DFT results

According to PBEsol, the band of the antisymmetric C-H stretch of CH3 bonded to N (mixed with the antisymmetric C-H stretch of CH3 bonded to C; the higher in wavenumber of 2 such; 6 modes per cell) at the reacting site after the step Hf(NEtMe)4 → Hf(NEtMe)3* + NEtMe* on p(2×2) asymmetric-dimer phase of bare Si(100) (1.2 nm² cell) (remark: not checked against measurements; the product may have lower forms) has an IR intensity per cell with the field normal to the surface of 13 km/mol.
According to rev-vdW-DF2, the band of the bend of OH bonded to Si (mixed with the motion of the slab's own bonds; Si-O stretch of OH bonded to Si; 2 modes per cell) at the reacting site before the step O-H* + RuCp2 → O-Ru(C5H5)* + CpH on alpha-cristobalite SiO2 (101) surface carrying 4.9 × 10¹⁴ single silanols/cm² (1.6 nm² cell) (remark: not checked against measurements) has an IR intensity per cell with the field normal to the surface of 11 km/mol.